Simulation summary

* Y2IrZn (P4/mmm): SevenNet-l3i5 (machine-learned potential) G_VRH 23.26 GPa, aggregate Young's modulus Y (VRH) 63.86 GPa, second-order elastic constant C11 110.0 GPa, second-order elastic constant C12 75.58 GPa, second-order elastic constant C13 68.42 GPa, second-order elastic constant C33 108.2 GPa
* monoclinic Ti4Mo3 (C2/m, No. 12): EAM (force field) G_VRH 69.28 GPa, aggregate Young's modulus Y (VRH) 179.3 GPa, Voigt-Reuss-Hill Poisson ratio ν_VRH 0.294, speed of sound (longitudinal, polycrystalline) 5.920 km/s, polycrystalline shear wave velocity 3.195 km/s, Debye characteristic temperature from elastic data 414.9 K
* cubic Ti6Ga2S (Fm-3m, No. 225): MACE-MPA-0 (machine-learned potential) G_VRH 33.56 GPa, aggregate Young's modulus Y (VRH) 91.78 GPa, second-order elastic constant C11 134.7 GPa, second-order elastic constant C12 105.6 GPa, second-order elastic constant C44 58.10 GPa, Voigt-Reuss-Hill Poisson ratio ν_VRH 0.367
* Pt5Au (P-62m), on the lattice of Pt5Cu: SevenNet-l3i5 (machine-learned potential) G_VRH 66.25 GPa, aggregate Young's modulus Y (VRH) 184.6 GPa, second-order elastic constant C11 401.4 GPa, second-order elastic constant C12 272.2 GPa, second-order elastic constant C13 212.6 GPa, second-order elastic constant C33 402.4 GPa